Formula	Case	Functional	Remark	Energy relative to the wurtzite film [meV per formula unit]
In-substituted AlN in the layered hexagonal phase, kept flat, with In at 33.3% cation-site occupancy	film constrained in plane to the (0001) net of the wurtzite phase, equibiaxial strain 0%, alloy modeled by one Al32In16N48 SQS	DFT (LDA)	not checked against measurements	513.2